Simulation summary

When the initial uptake of tetrakis(dimethylamido)hafnium after the inhibitor aniline (100 Pa; a full layer wherever it stays) on W(110) (bare) against a-Si3N4 terminated by NH2 at 4.3 per nm² and NH at 4.3 per nm² (precursor at 10 Pa) is calculated with transition-state theory on rev-vdW-DF2//r2SCAN+rVV10 (no better than guessing on published processes) (remark: this method missed its lab check on sticking probabilities; first steps on ideal surfaces, not a film's selectivity; one patch of a glass that a learned potential made; the slab has a lower form; this approach missed its lab check on selectivity; uptake on W(110) is rough), the log10 of the uptake rate on W(110) over that on Si3N4 (150 °C) is -2.7, the log10 of the uptake rate on W(110) over that on Si3N4 (250 °C) is -2.3 and the log10 of the uptake rate on W(110) over that on Si3N4 (350 °C) is -1.9.